First-principles data

* MnCuNaTeSe (P3m1), 1 + 1 superlattice: HSE06 maximum spin magnetic moment on a single atom 4.474 μ_B
* AuCuNi$_{6}$ (P2/c), 2 + 2 superlattice: PBEsol (remark: doubtful: differences from other cells or methods may come from unequal k-meshes, smearings or other settings) maximum spin magnetic moment on a single atom 0.562 μ_B